First-principles data

r²SCAN+rVV10 gives a surface Ti atom (bonded to 8 Si, and to Cl of the adsorbate; 0.1 Å above the adsorbate-free surface's top heavy atom) beside intact adsorbed HfCl4 on clean C54-TiSi2(001) slab (coverage 0.64 × 10¹⁴ cm⁻²) (remark: the thin slab distorts; the surface is metastable, as it has a lower form; partly dissociated, with a bond stretched by over 18%) a shortest Ti–Si bond length of 2.59 Å, a largest bonded Ti–Si distance of 2.90 Å and an interatomic distance of the Ti-Cl bond (substrate to adsorbate) of 2.59 Å.